Simulation summary

Task: estimate the rev-vdW-DF2 result for NH₂ adsorbed on the Mo(321) surface with 1.8 preadsorbed acetylacetonate ligands per nm² (1.67 nm² cell, acac: acetylacetonate) (remark: the layer has a lower arrangement that the search missed).
Answer: shortest interfacial N–Mo bond, adsorbate N to surface Mo 2.16 Å and longest N-H bond length in the adsorbate 1.03 Å